Calculated properties

Calculations on a (100)-oriented InCu₂Sc₂ surface (space group P4/mbm) (14.3 Å thick layer) with AM05 yield a workfunction of 2.94 eV.